DFT results

Task: estimate the r²SCAN+SOC result for Sb substituting for Se (next to 1 Ta and 2 W) in a sheet of TaWS2Se2 (1 in 12).
Answer: mean density of states in a window of roughly ±0.4 eV centred on E_F 0.380 states/eV per atom

Q: What does r²SCAN+D3(BJ)-ATM give for a Sc_V center in TaWV2Se8 (space group Imm2) (site fraction 1/4)?
A: The mean density of states in a window of roughly ±0.4 eV centred on E_F is 0.478 states/eV per atom, the spin polarisation in the vicinity of the Fermi level is 29.24 %, the total spin magnetic moment of the cell is 2.471 Bohr magnetons and the largest local magnetic moment (spin contribution) is 0.975 Bohr magnetons.

Q: What does SOGGA11 give for MnCo2Ga4 (space group P4/mmm)?
A: The mean density of states in a window of roughly ±0.4 eV centred on E_F is 0.645 states/eV per atom and the largest local magnetic moment (spin contribution) is 2.177 Bohr magnetons.

Q: What does r²SCAN give for MnFe3N4 (space group I-42m)?
A: The mean density of states in a window of roughly ±0.4 eV centred on E_F is 0.713 states/eV per atom.

Q: What does r²SCAN give for a neutral Ni_S center in FeNi2S4 (space group I41/amd) (28-atom host supercell) (remark: doubtful)?
A: The mean density of states in a window of roughly ±0.4 eV centred on E_F is 0.420 states/eV per atom, the spin polarisation in the vicinity of the Fermi level is -54.28 %, the total spin magnetic moment of the cell is 7.711 Bohr magnetons and the largest local magnetic moment (spin contribution) is 2.920 Bohr magnetons.

Task: estimate the GGA-PBEsol result for AuCuSn2 (space group P-1).
Answer: mean density of states in a window of roughly ±0.4 eV centred on E_F 0.342 states/eV per atom

Task: estimate the r²SCAN-L result for a neutral Rh vacancy (5-fold site) in YRh2As2 (space group P4/nmm) (30-atom cell).
Answer: mean density of states in a window of roughly ±0.4 eV centred on E_F 0.546 states/eV per atom

Task: estimate the r²SCAN result for Sc4AsTe3 (space group I4/mmm).
Answer: mean density of states in a window of roughly ±0.4 eV centred on E_F 0.583 states/eV per atom

Task: estimate the HSE12s result for a Zn_Al center in CrFe2AlB4 (space group Pmmm) (site fraction 1/4).
Answer: mean density of states in a window of roughly ±0.4 eV centred on E_F 0.185 states/eV per atom, spin polarisation in the vicinity of the Fermi level -16.01 %, total spin magnetic moment of the cell 26.07 Bohr magnetons and largest local magnetic moment (spin contribution) 2.460 Bohr magnetons

Q: What does GGA-PBEsol give for a Hg_Zn center (9-fold site) in Ca3PtZn3 (space group P-1) (site fraction 1/12)?
A: The mean density of states in a window of roughly ±0.4 eV centred on E_F is 0.600 states/eV per atom.

Q: What does HSE give for Sn4Ge3 (space group P1)?
A: The mean density of states in a window of roughly ±0.4 eV centred on E_F is 0.052 states/eV per atom.

Task: estimate the r²SCAN result for a neutral Ta vacancy (site 1 of 2) in Ta4Nb2C3 (space group P31m) (27-atom cell).
Answer: mean density of states in a window of roughly ±0.4 eV centred on E_F 0.437 states/eV per atom

Q: What does HSE give for a Ta_Nb center (16-fold site) in Nb (space group P63/mmc) (site fraction 1/36)?
A: The mean density of states in a window of roughly ±0.4 eV centred on E_F is 0.613 states/eV per atom.

Task: estimate the OFR2 result for a Bi_Ge center (next to 5 Ge, 2 Nb and 3 Ta) in TaNb2Ge6 (space group C222) (16.7% Bi-doped).
Answer: mean density of states in a window of roughly ±0.4 eV centred on E_F 0.389 states/eV per atom

Task: estimate the r²SCAN result for a neutral Ru vacancy in TaRuGe (space group P-6m2) (36-atom cell).
Answer: mean density of states in a window of roughly ±0.4 eV centred on E_F 0.519 states/eV per atom

Q: What does r²SCAN give for a neutral V_C center (site 3 of 6) in Hf2WSi3C6 (space group P3m1) (36-atom host supercell)?
A: The mean density of states in a window of roughly ±0.4 eV centred on E_F is 0.255 states/eV per atom.

Q: What does HSE give for an In_Sb center in SrRu4Sb12 (space group Im-3) (site fraction 1/24)?
A: The mean density of states in a window of roughly ±0.4 eV centred on E_F is 0.267 states/eV per atom.

Task: estimate the r²SCAN+rVV10 result for a Cu_Ge center in Sc2CoAl4Ge2 (space group I4/mmm) (site fraction 1/8).
Answer: mean density of states in a window of roughly ±0.4 eV centred on E_F 0.337 states/eV per atom

Task: estimate the MS-PBEl result for a Hf_Pt center in A15 Nb3Pt (space group Pm-3n) (site fraction 1/8).
Answer: mean density of states in a window of roughly ±0.4 eV centred on E_F 0.989 states/eV per atom

Task: estimate the GGA-PBEsol result for Hf substituting for Nb in cubic perovskite BaNbO3 (space group Pm-3m) (1 in 8).
Answer: mean density of states in a window of roughly ±0.4 eV centred on E_F 0.263 states/eV per atom

Task: estimate the r²SCAN+D3(BJ) result for TaWS4 (space group Pmmn).
Answer: mean density of states in a window of roughly ±0.4 eV centred on E_F 0.396 states/eV per atom

Task: estimate the LAK result for a neutral C_i center in HfVAl2 (space group P4/mmm) (32-atom host supercell).
Answer: mean density of states in a window of roughly ±0.4 eV centred on E_F 0.615 states/eV per atom

Q: What does mBEEF give for CeOsSi3 (space group I4mm) (remark: doubtful: the result may have an error that comes from the set-up or the analysis)?
A: The mean density of states in a window of roughly ±0.4 eV centred on E_F is 1.067 states/eV per atom.

Q: What does HSE give for Co substituting for Zn in MgZnSn (space group Cmc21) (1 in 8)?
A: The mean density of states in a window of roughly ±0.4 eV centred on E_F is 0.230 states/eV per atom.